Calculated properties

Q: What does HISS give for the (100) surface of In5As2Sb3 (Imm2) (9.0 Å film)?
A: The electron affinity (EA) is 3.71 eV.

Q: What does LDA give for an ultrathin sheet of Ga₂TeS (C2/m, monoclinic) (2-layer slab)?
A: The electron affinity (EA) is 4.35 eV.